Computed values

PbTh2N2 (I4/mmm) | r2SCAN meta-GGA | net magnetic moment 0.00 μB/atom
Tl3NpF8 (Pm-3m) | r2SCAN meta-GGA | net magnetic moment 0.00 μB/atom
Na2Ce(CO3)(PO4) (P2_1/m) | r²SCAN+U | net magnetic moment 0.08 μB/atom
SrYAl (Cmcm) | r2SCAN meta-GGA | net magnetic moment 0.28 μB/atom
Fe5O(PO4)3 (P2_1/m) | r²SCAN+U | net magnetic moment 0.00 μB/atom
FeAl2Se3S (P1) | r2SCAN meta-GGA | net magnetic moment 0.00 μB/atom
SrCrVO5 (C2/c) | r²SCAN+U | net magnetic moment 0.00 μB/atom
Ni8PtB2 (C2/m) | r2SCAN meta-GGA | net magnetic moment 0.06 μB/atom
La2Co2Cu (Immm) | r2SCAN meta-GGA | net magnetic moment 0.00 μB/atom
NiPt6Cu5 (P2/m) | r2SCAN meta-GGA | net magnetic moment 0.17 μB/atom
Zr4PtAu3 (Cm) | r2SCAN meta-GGA | net magnetic moment 0.05 μB/atom
Y7PdBr12 (R-3) | r²SCAN+rVV10 | net magnetic moment 0.00 μB/atom
NaZnPuO5 (C2/c) | r2SCAN meta-GGA | net magnetic moment 0.00 μB/atom
LaMnRhP2 (I-4m2) | r2SCAN meta-GGA | net magnetic moment 0.00 μB/atom
CuTi2O2(PO4)2 (P2_1/c) | r2SCAN meta-GGA | net magnetic moment 0.00 μB/atom
Sc4ZrGa5 (P4/mmm) | r2SCAN meta-GGA | net magnetic moment 0.00 μB/atom
Ti6CrIr5 (Cmmm) | r2SCAN meta-GGA | net magnetic moment 0.00 μB/atom
Li3Ce2MnSe6 (C2/m) | r2SCAN meta-GGA | net magnetic moment 0.50 μB/atom
AgCo2Br6 (C2/c) | r²SCAN+U+rVV10 | net magnetic moment 0.00 μB/atom
Ba6Ru2ON6 (R-3) | r2SCAN meta-GGA | net magnetic moment 0.00 μB/atom
Sc6Fe2Si (Immm) | r2SCAN meta-GGA | net magnetic moment 0.19 μB/atom
Sc6AuBi2 (P-62m) | r2SCAN meta-GGA | net magnetic moment 0.60 μB/atom
VPd12Bi3 (P4/mmm) | r2SCAN meta-GGA | net magnetic moment 0.15 μB/atom
Tl4YNp3S8 (R-3m) | r²SCAN+rVV10 | net magnetic moment 0.00 μB/atom